Calculated properties

When Na<sub>2</sub>YAcF<sub>8</sub> (space group I-4m2) is calculated with DFT-r2SCAN, the electrons per atom (filled shells, Y 4d) is 0.9, the band centre from the valence band top (filled shells, Y 4d) is -2.02 eV, the electrons per atom (filled shells, Ac 6d) is 0.9, the band centre from the valence band top (filled shells, Ac 6d) is -1.93 eV, the electrons per atom (filled shells, Ac 5f) is 0.4 and the band centre from the valence band top (filled shells, Ac 5f) is -1.32 eV.

We ran r2SCAN+U on Ba4Mn3O10 (space group Cmce) and found that its electrons per atom (filled shells, Ba 5p) is 5.9, its band centre from the valence band top (filled shells, Ba 5p) is -10.57 eV, its electrons per atom (filled shells, Mn 3d) is 4.8, its band centre from the valence band top (filled shells, Mn 3d) is -3.58 eV, its electrons per atom (filled shells, O 2p) is 5.1 and its band centre from the valence band top (filled shells, O 2p) is -2.05 eV.

When C2Cl6 (space group Pnma) is calculated with r2SCAN+rVV10, the electrons per atom (filled shells, C 2p) is 2.7, the electrons per atom (filled shells, Cl 3p) is 5.0 and the band centre from the valence band top (filled shells, Cl 3p) is -2.02 eV.

We ran DFT-r2SCAN on Ba<sub>3</sub>(UO<sub>2</sub>)<sub>2</sub>(As<sub>2</sub>O<sub>7</sub>)(AsO<sub>4</sub>)<sub>2</sub> (space group C2/c) and found that its electrons per atom (filled shells, As 4s) is 0.5, its band centre from the valence band top (filled shells, As 4s) is -7.82 eV, its electrons per atom (filled shells, As 4p) is 1.2, its band centre from the valence band top (filled shells, As 4p) is -4.24 eV, its electrons per atom (filled shells, O 2p) is 4.8 and its band centre from the valence band top (filled shells, O 2p) is -2.00 eV.

When La3CF5 (space group C2/c) is calculated with DFT-r2SCAN, the electrons per atom (filled shells, La 5d) is 1.3, the band centre from the valence band top (filled shells, La 5d) is -3.60 eV, the electrons per atom (filled shells, La 4f) is 0.2, the band centre from the valence band top (filled shells, La 4f) is -2.43 eV, the electrons per atom (filled shells, C 2p) is 3.0 and the band centre from the valence band top (filled shells, C 2p) is -0.50 eV.

We ran DFT-r2SCAN on La<sub>2</sub>IrPt<sub>4</sub>Ga<sub>3</sub> (space group P-4m2) and found that its electrons per atom (filled shells, La 5d) is 2.0, its band centre from the Fermi level (filled shells, La 5d) is -2.98 eV, its electrons per atom (filled shells, La 4f) is 0.2, its band centre from the Fermi level (filled shells, La 4f) is -2.22 eV, its electrons per atom (filled shells, Ir 5d) is 8.1 and its band centre from the Fermi level (filled shells, Ir 5d) is -2.48 eV.

When C<sub>3</sub>H<sub>10</sub>CaCl<sub>2</sub>N<sub>2</sub>O<sub>4</sub> (space group P-1) is calculated with r2SCAN+rVV10, the electrons per atom (filled shells, C 2p) is 2.2, the band centre from the valence band top (filled shells, C 2p) is -4.95 eV, the electrons per atom (filled shells, O 2p) is 4.9, the band centre from the valence band top (filled shells, O 2p) is -3.11 eV, the electrons per atom (filled shells, N 2p) is 4.1 and the band centre from the valence band top (filled shells, N 2p) is -4.80 eV.

When InSb(P<sub>2</sub>O<sub>7</sub>)<sub>2</sub> (space group Pna2<sub>1</sub>) is calculated with DFT-r2SCAN, the electrons per atom (filled shells, Sb 5p) is 1.1, the band centre from the valence band top (filled shells, Sb 5p) is -6.94 eV, the electrons per atom (filled shells, P 3p) is 1.1, the band centre from the valence band top (filled shells, P 3p) is -5.44 eV, the electrons per atom (filled shells, O 2p) is 5.0 and the band centre from the valence band top (filled shells, O 2p) is -2.87 eV.

We ran DFT-r2SCAN on VCrRu (space group Amm2) and found that its electrons per atom (filled shells, V 3d) is 3.8, its band centre from the Fermi level (filled shells, V 3d) is -2.37 eV, its electrons per atom (filled shells, Cr 3d) is 5.0, its band centre from the Fermi level (filled shells, Cr 3d) is -2.29 eV, its electrons per atom (filled shells, Ru 4d) is 7.3 and its band centre from the Fermi level (filled shells, Ru 4d) is -3.24 eV.

We ran r2SCAN+U on Ba<sub>2</sub>LaMoO<sub>6</sub> (space group C2/m) and found that its electrons per atom (filled shells, Ba 5p) is 5.9, its band centre from the valence band top (filled shells, Ba 5p) is -12.36 eV, its electrons per atom (filled shells, La 5d) is 1.3, its band centre from the valence band top (filled shells, La 5d) is -3.66 eV, its electrons per atom (filled shells, La 4f) is 0.3 and its band centre from the valence band top (filled shells, La 4f) is -2.73 eV.

We ran DFT-r2SCAN on CaAu2Si2 (space group P4/nmm) and found that its electrons per atom (filled shells, Au 5d) is 9.6, its band centre from the Fermi level (filled shells, Au 5d) is -5.74 eV, its electrons per atom (filled shells, Si 3p) is 3.3 and its band centre from the Fermi level (filled shells, Si 3p) is -3.71 eV.

When Sr3Ca5Mn8O23 (space group Pm) is calculated with r2SCAN+U, the electrons per atom (filled shells, Mn 3d) is 4.8, the band centre from the Fermi level (filled shells, Mn 3d) is -4.68 eV, the electrons per atom (filled shells, O 2p) is 5.1 and the band centre from the Fermi level (filled shells, O 2p) is -3.33 eV.